Computed values

BLYP predicts that neutral C in an interstitial position (Cᵢ) in Pt₃Au₂ (P3̄m1) (35 atoms/cell) has a density of states within about 0.4 eV of the Fermi energy of 0.757 states/eV per atom.
DFT-PBEsol gives Sc at the Al position (Sc_Al) in Cr3Si-type Mo₃Al (1/8 substitution) a density of states within about 0.4 eV of the Fermi energy of 0.458 states/eV per atom.
DFT-r2SCAN predicts that MgLaNi2P2 (P-3m1) has a density of states within about 0.4 eV of the Fermi energy of 0.437 states/eV per atom.
DFT-r2SCAN predicts that In at the Fe position (In_Fe) in L21 Co₂FeAl (1/8 substitution) has a density of states within about 0.4 eV of the Fermi energy of 0.490 states/eV per atom, a near-E_F spin polarization of -17.32 %, a net magnetic moment of the simulation cell (spin only) of 35.55 μ_B and a largest single-site spin moment (m_max) of 2.970 μ_B.
DFT-PBEsol gives Au substituting for Zn (site 2 of 3) in Ca2Pt3PdZn4 (P-4m2) (1 in 16) a density of states within about 0.4 eV of the Fermi energy of 0.314 states/eV per atom.
r2SCAN+SOC predicts that WTiC₂ (Pmm2) has a density of states within about 0.4 eV of the Fermi energy of 0.684 states/eV per atom.
HSE12 predicts that RhPt2 (I4/mmm) has a density of states within about 0.4 eV of the Fermi energy of 0.943 states/eV per atom.
vdW-DF-C09 gives Lu₂AuCu (Pmc2₁) a density of states within about 0.4 eV of the Fermi energy of 0.709 states/eV per atom.
r2SCAN+SOC gives Pd at the Sb position (Pd_Sb) in permingeatite (Cu₃SbSe₄) (1/4 substitution) a density of states within about 0.4 eV of the Fermi energy of 0.416 states/eV per atom.
DFT-r2SCAN predicts that a neutral As vacancy (5-fold site) in NpAs2 (P4/nmm) (24-atom cell) has a density of states within about 0.4 eV of the Fermi energy of 0.710 states/eV per atom, a near-E_F spin polarization of 53.68 %, a net magnetic moment of the simulation cell (spin only) of 25.82 μ_B and a largest single-site spin moment (m_max) of 3.338 μ_B.
DFT-HSE06 gives a neutral Al antisite on the Pt site (Al_Pt) (site 1 of 2) in Pt₃Cu₂Al₁₀ (C2/m) (45 atoms/cell) a density of states within about 0.4 eV of the Fermi energy of 0.290 states/eV per atom.
DFT-r2SCAN predicts that B at the C position (B_C) in CaC₆ (P6₃/mmc) (dopant: B, 2.08%) has a density of states within about 0.4 eV of the Fermi energy of 0.186 states/eV per atom.
SG4 predicts that Ir₈SiO₁₅ (P1) (middle dopant pair) has a density of states within about 0.4 eV of the Fermi energy of 0.573 states/eV per atom.
r2SCAN+rVV10 gives VZn₅Pt₃ (Imm2) a density of states within about 0.4 eV of the Fermi energy of 0.465 states/eV per atom, a near-E_F spin polarization of 28.17 % and a largest single-site spin moment (m_max) of 1.919 μ_B.
HLE17 gives Au substituting for Pt (site 2 of 2) in VWPt6 (P-6m2) (1 in 18) a density of states within about 0.4 eV of the Fermi energy of 0.849 states/eV per atom.
DFT-HSE06 predicts that LiCu4Zn4 (I4/mmm) has a density of states within about 0.4 eV of the Fermi energy of 0.227 states/eV per atom.
LAK gives ZrTiPd₂Cu₂Al₂ (P4̄m2) a density of states within about 0.4 eV of the Fermi energy of 0.412 states/eV per atom.
DFT-PBEsol predicts that a neutral Al antisite on the Sb site (Al_Sb) (next to 1 Al and 3 In) in InAl₅P₄Sb₂ (P3m1) (48 atoms/cell) has a density of states within about 0.4 eV of the Fermi energy of 0.085 states/eV per atom.
DFT-r2SCAN predicts that a neutral missing N atom (V_N) (next to 1 Nb, 1 Ta and 4 Ti) in TiTaNb₂N₄ (P4mm) (32 atoms/cell) has a density of states within about 0.4 eV of the Fermi energy of 0.448 states/eV per atom.
DFT-PBEsol predicts that TaVGe (Imma) has a density of states within about 0.4 eV of the Fermi energy of 0.748 states/eV per atom, a polycrystalline shear modulus in the Voigt-Reuss-Hill approximation of 93.13 GPa, a Young's modulus (Voigt–Reuss–Hill average) of 242.7 GPa, a VRH Poisson's ratio of 0.303, a longitudinal wave speed c_L in a polycrystal of 5.364 km/s and a shear sound speed (polycrystalline) of 2.853 km/s.
DFT-r2SCAN predicts that a neutral Ti antisite on the Nb site (Ti_Nb) in TiHf₂NbC₄ (R3m) (32 atoms/cell) has a density of states within about 0.4 eV of the Fermi energy of 0.199 states/eV per atom.
DFT-HSE06 gives La2AgF8 (C2/m) a density of states within about 0.4 eV of the Fermi energy of 0.242 states/eV per atom.
DFT-HSE06 predicts that Sr₂Au₂Bi (P4/mbm) has a density of states within about 0.4 eV of the Fermi energy of 0.445 states/eV per atom.
TM gives Se at the N position (Se_N) (site 6 of 6) in HfZr₄NbN₆ (P3m1) (1/18 substitution) a density of states within about 0.4 eV of the Fermi energy of 0.342 states/eV per atom.
DFT-PBEsol predicts that SrMgPt₂Si₂ (P3̄m1) has a density of states within about 0.4 eV of the Fermi energy of 0.400 states/eV per atom.
DFT-HSE06 gives a neutral Hf antisite on the vanadium site (Hf_V) in Hf₂VN₃ (P3̄m1) (24 atoms/cell) (remark: doubtful) a density of states within about 0.4 eV of the Fermi energy of 0.272 states/eV per atom.
DFT-HSE06 gives C at the N position (C_N) (site 3 of 5) in Ga₅AlN₅As (Cm) (1/15 substitution) a density of states within about 0.4 eV of the Fermi energy of 0.019 states/eV per atom.
TASK gives a neutral Ca interstitial in Ca2Au8Sn (P-1) (33-atom cell) (remark: doubtful: the cell, or its vacuum, may be too small for this result) a density of states within about 0.4 eV of the Fermi energy of 0.258 states/eV per atom.
AM05 gives Sr at the Ba position (Sr_Ba) in BaTaSe₃ (P6₃/mmc) (1/6 substitution) a density of states within about 0.4 eV of the Fermi energy of 0.428 states/eV per atom.
DFT-r2SCAN gives a neutral missing Ni atom (V_Ni) (site 3 of 3) in PtNi₅Al₆ (P4/mmm) (48 atoms/cell) a density of states within about 0.4 eV of the Fermi energy of 0.402 states/eV per atom.
HISS gives a neutral Y antisite on the Pt site (Y_Pt) in YRhPt (Imma) (36 atoms/cell) a density of states within about 0.4 eV of the Fermi energy of 0.546 states/eV per atom.
DFT-HSE06 gives Ta at the Sc position (Ta_Sc) (site 3 of 3) in YSc₃Cu₄ (P4/mmm) (1/12 substitution) (remark: doubtful: the average over energy may be far from the value at the Fermi level itself, and can even change the other way) a density of states within about 0.4 eV of the Fermi energy of 0.553 states/eV per atom.